Crystal & Space group & Functional & Effective mass of electrons [m_e] \\
\hline
hexagonal CsCd(NO$_{3}$)Cl$_{2}$ & P6$_{3}$/mmc & r2SCAN+rVV10 & 2.11 \\